Simulation summary

We ran PBEsol on Ca-V co-doped wurtzite AlN with 16.7% Ca and 8.33% V on the cation sites (0 GPa, Al36Ca8V4N48 quasirandom supercell, single configuration, one polar domain) (remark: the same calculation in r2SCAN+rVV10 missed its lab check) and found that its d33 piezoelectric coefficient is 10.6 pm/V, its d31 piezoelectric coefficient is -4.2 pm/V, its d15 piezoelectric coefficient is -5.2 pm/V and its d33,f of a substrate-clamped film along the c axis is 6.72 pm/V.
When an O atom (bonded to 2 In, 1 Ga and 1 Zn; 3.45 Å from the defect) at an O vacancy (charge 0; the missing O was bonded to 2 In and 2 Zn; nearest metals In at 2.0 Å, In at 2.2 Å, Zn at 2.6 Å, Zn at 3.1 Å and In at 3.7 Å) in amorphous 2:1:2 indium-gallium-zinc oxide is calculated with HSE06 on r2SCAN geometries (remark: such values missed their lab check; a learned potential made the glass; it may ionize in a larger cell), the nuclear quadrupole coupling constant C_Q of ¹⁷O is -0.80 MHz.
When a substitutional B impurity next to a substitutional N impurity in Si (charge -1, C3v symmetry, local vibrational mode: the 2nd highest of 2, 2-fold degenerate) is calculated with RPBE at r2SCAN's lattice, the harmonic frequency calculated in the 64-atom host supercell with one k-point is 640 cm⁻¹.
We ran transition-state theory on optB88-vdW//r2SCAN+rVV10 (no better than guessing on published processes) on the initial uptake of tetrakis(ethylmethylamido)hafnium with no inhibitor on pristine Mo(110) compared to a-SiO2 with a surface OH density of 4.1 per nm² (precursor gas at 10 Pa) (remark: r2SCAN+rVV10 missed its lab check on sticking probabilities; first steps on ideal surfaces, not a film's selectivity; one patch of a glass that a learned potential made; the slab has a lower form; this approach missed its lab check on selectivity; uptake on Mo(110) may be too high; uptake on SiO2 may be too high) and found that its lg of the substrate-to-substrate uptake rate ratio, Mo(110) divided by SiO2, T = 150 °C is 0.0, its lg of the substrate-to-substrate uptake rate ratio, Mo(110) divided by SiO2, T = 250 °C is 0.0 and its lg of the substrate-to-substrate uptake rate ratio, Mo(110) divided by SiO2, T = 350 °C is 0.0.
When a Ga atom (bonded to 4 O; 3.38 Å from the defect) at an O vacancy holding one H (charge +1; as H on metal; the missing O was bonded to 1 In, 1 Ga and 1 Zn; nearest metals In at 2.0 Å, Zn at 2.0 Å, Ga at 3.4 Å, In at 3.6 Å and Zn at 4.1 Å) in amorphous InGaZnO4 of low density (4.75 g/cm³) is calculated with LAK on r2SCAN geometries (remark: such values missed their lab check; a learned potential made the glass), the ⁷¹Ga C_Q is -26.1 MHz.
We ran ωB97M-V/SMD//B3LYP-D4 with 12 explicit outer waters on aqueous-phase [TeO(OH)5]− (singlet with an octahedral ligand arrangement) and found that its average net IAO charge on all outer waters combined is -0.24 e.
When CH3C(O)2CHC(CH3)O* dissociation to CH3C(O)2CHC(CH2)O* + H* at the (211) surface of rhodium is calculated with RPBE//rev-vdW-DF2 (remark: not checked against measurements), the reaction energy for separately adsorbed reactants and products is -0.29 eV.
We ran ωB97M-V/SMD//B3LYP-D4 with no outer waters and a literature proton hydration energy on the aqueous half-reaction [Cu(SO3)(H2O)3] + e⁻ ⇌ [Cu(SO3)(H2O)]⁻ + 2 H2O (ligand, in any protonation state: sulfite) (remark: this method missed its lab check; the method's mean absolute error on like measurements is 0.49 V) and found that its standard half-cell reduction potential versus SHE is 0.32 V.
We ran HSE06 on r2SCAN geometries on a Ga atom (bonded to 5 O; to 4 O without the defect; 2.48 Å from the defect) at interstitial H (charge -1; as a hydroxyl; nearest metals Ga at 2.0 Å, Ga at 2.5 Å, Ga at 2.5 Å, Ga at 3.1 Å and Ga at 3.7 Å) in amorphous Ga2O3 (remark: such values missed their lab check; a learned potential made the glass; metals trap two of the electrons, and in HSE06 such forms are almost never as stable as charge +1) and found that its ⁷¹Ga C_Q is 21.1 MHz.
When the gas-phase silylation Rh(CH2CHCH2)(CO)2 + SiH4 → Rh(SiH3)(CO)2 + CH3CHCH2 is calculated with transition-state theory with Eckart tunneling on ωB97M-V//ωB97X-D3(BJ) (remark: not checked against measurements), the common logarithm of the limiting high-pressure reaction probability per collision at 100 °C is -11.1, the common logarithm of the limiting high-pressure reaction probability per collision at 200 °C is -9.6, the common logarithm of the limiting high-pressure reaction probability per collision at 300 °C is -8.6 and the common logarithm of the limiting high-pressure reaction probability per collision at 400 °C is -7.9.
When a Pca2_1 HfO2 (011) slab in vacuum (6 cation layers) (polar axis ∥ c, adsorbate-free) is calculated with PBEsol on r2SCAN+rVV10 geometries (remark: not checked against measurements; includes the effect of the field from its faces' net charge; it may have no barrier to the lower form; only metastable), the surface excess energy per unit area relative to the parent crystal, averaged over both sides is 1.839 J/m2 and the ΔE_tot w.r.t. the bulk P21/c phase is 770.6 meV per cation.
We ran PBE0-D3(BJ)//ωB97X-D3(BJ) on the gas-phase dissociation PHMe → PMe + H (remark: not checked against measurements) and found that its dissociation energy at 0 K is 3.11 eV.
When oxygen vacancy in amorphous Ga–Zn–O (Ga:Zn = 1:1) (simulation cell of 162 atoms, sample ID 7) is calculated with HISS + transition-state theory with r2SCAN prefactors (remark: a learned potential made the glass; not checked against measurements), the Ea of defect diffusion in charge state +2, 100–400 °C is 2.01 eV and the log10 of the diffusion prefactor in cm²/s (charge +2, 100 to 400 °C) is -0.7.
We ran rev-vdW-DF2 on the elementary step SiF4* → SiF3* + F* on Si-covered Mo(110) with 14.3 preadsorbed Si atoms per nm² (slab cell with a surface area of 1.12 nm²) and found that its Si–F distance in the transition state, breaking bond is 1.75 Å, its transition-state imaginary-mode wavenumber with immobile slab atoms, sign dropped is 64 cm⁻¹, its net charge on the adsorbate at the saddle point (Bader partitioning) is -0.50 e and its ZPE correction to Ea,fwd is -0.04 eV.
When WF6/SiH3N(CH3)2 thermal ALD of WSi2 (WF6 dosed first) on Si-terminated t-WSi2(112) (t = tetragonal) (doses: 10 Pa for 2 s then 100 Pa for 10 s, with 5 s purges) is calculated with a mean-field microkinetic model on optB88-vdW//rev-vdW-DF2 (worse than guessing on published processes) (remark: this model missed its lab check; some by-products' volatility is assumed; saturation is unsure, as dense layers rebuild the surface; no growth of WSi2; that may be false, as this functional puts deposition too far uphill; not yet steady), the net GPC (Si, 100 °C) is 0.00 atoms/nm² and the net GPC (W, 100 °C) is 0.00 atoms/nm².
When InGaZnO4 (R3m) with W on 25% of the In sites (3.1×10²¹ cm⁻³) (crystal with Ga and Zn in separate layers, periodic array of neutral dopants, at the undoped r2SCAN lattice, no spin-orbit coupling) is calculated with TASK on r2SCAN geometries (remark: not checked against measurements; dopant states pin the Fermi level, so the carrier count is an estimate), the calculated average energy above Ev of the dopant-induced gap band in the majority-spin channel is 2.84 eV, the calculated lower edge of the majority-spin in-gap impurity band relative to the VBM is 2.48 eV, the calculated energy above Ev of the top of the majority-spin impurity band in the band gap is 3.03 eV, the proportion of majority-spin in-gap impurity band states occupied by electrons is 100 %, the dopant (W) contribution to the spin-majority defect band in the gap is 78 % and the degree of localisation of the majority-spin in-gap impurity band on the atoms neighbouring W is 9 %.
We ran transition-state theory on HSE06-D3(BJ)//r2SCAN+rVV10 on butanal adsorbed on methylated amorphous SiO2 (a model of SiOCH), with 2.8 Si-CH3 and 1.4 OH per nm² (1.45 nm² cell, gas at 10 Pa) (remark: not checked against measurements; one patch of a glass that a learned potential made; the slab may have a lower form) and found that its log10(θ) at adsorption-desorption equilibrium for the intact molecule, 250 °C, reactions ignored is -5.4.
When the reaction H* + H* → H2(g) (recombinative desorption) at two neighbouring top atoms (Ga-H and Ga-H) on H-covered GaN(0001), with one In atom in the nearest like top site that isn't bonded to the site (H coverage of 3/4 monolayer, surface supercell of 1.05 nm²) is calculated with transition-state theory on HSE06-D3(BJ)//r2SCAN+rVV10 (remark: r2SCAN+rVV10 missed its lab check on barriers), the log10 of k in 1/s for the activated step at a temperature of 700 °C is 0.7, the log10 of k in 1/s for the activated step at a temperature of 900 °C is 3.1 and the log10 of k in 1/s for the activated step at a temperature of 1100 °C is 4.8.
We ran ωB97M-V/SMD//B3LYP-D4 on Si–N bond cleavage by HF together with H3O⁺ in the silicon nitride cluster model SiF3-NHSiH3 in aqueous solution (3 additional explicit water molecules, 1 M preassociated etchant, associative pathway) (remark: this method missed its lab check; rough, as its top isn't a saddle; ωB97M-V's Si-N barriers are far below those from measured etch rates) and found that its gas-phase electronic energy component of the Gibbs free energy of activation at 25 °C is -4.3 kJ mol⁻¹, its ΔΔG‡_solv (continuum model, 25 °C) is 85.9 kJ mol⁻¹, its zero-point vibrational energy (ZPVE) contribution to the Gibbs energy of activation at 25 °C is -16.1 kJ mol⁻¹, its finite-temperature enthalpy correction to the Gibbs free energy barrier (without ZPVE) at 25 °C is 9.1 kJ mol⁻¹ and its activation entropy term −TΔS‡ at 25 °C is -19.8 kJ mol⁻¹.
We ran rev-vdW-DF2 on TaCl5/O-terminated TiN(111), O filling the next N layer, one in three O bearing H (molecular adsorbate, areal density 1.08 nm⁻²) (remark: an idealized termination; a bond of the surface opens) and found that its shortest interfacial Cl-Ti bond, adsorbate Cl to substrate Ti is 2.40 Å.
When polar orthorhombic (Pca21) ZrO2 with Al on 9.38% of the cation sites and V on 9.38% of the cation sites (stress-free, one quasi-random Zr26Al3V3O64 cell, single domain, axis 1 the long one and 3 along the polarization as counted from fluorite) is calculated with PBEsol (remark: not checked against measurements; functionals disagree widely), the piezoelectric coefficient e33 is -0.21 C m⁻².
We ran transition-state theory with Eckart tunneling on ωB97M-V//ωB97X-D3(BJ) on the gas-phase formation of Ti(CH3)Br3 and Al(CH3)2Br from TiBr4 and Al(CH3)3 via ligand exchange (remark: not checked against measurements; overstated, as the saddle lies below the reactants) and found that its log10 of the bimolecular rate constant in cm³/(molecule·s) at 100 °C (high-pressure limit) is -14.3, its log10 of the bimolecular rate constant in cm³/(molecule·s) at 200 °C (high-pressure limit) is -14.4, its log10 of the bimolecular rate constant in cm³/(molecule·s) at 300 °C (high-pressure limit) is -14.4 and its log10 of the bimolecular rate constant in cm³/(molecule·s) at 400 °C (high-pressure limit) is -14.3.
We ran PBEsol (partly with r2SCAN force constants) + T-matrix and Boltzmann transport on W on C's site in C [Fd-3m] (neutral, 2 unpaired electrons, 1e20 defects/cm³) (remark: the same calculation in r2SCAN missed its lab check; leaves out scattering by the defect's spin or reorientation; from a small supercell, whose images affect the defect strongly) and found that its κL (300 K, boundary MFP 20 nm) is 61.9 W/m-K, its κL (300 K, boundary MFP 100 nm) is 160 W/m-K and its κL (300 K, boundary MFP 1000 nm) is 287 W/m-K.
We ran optB88-vdW//rev-vdW-DF2 on Al(acac)I adsorbed on Al-terminated θ-CuAl2(001) (acac: acetylacetonate) (remark: the same calculation in rev-vdW-DF2 missed its lab check; the surface itself rearranges) and found that its energy of formation from Al(s), CH4(g), H2O(g), HI(g) and H2(g) is 0.13 eV.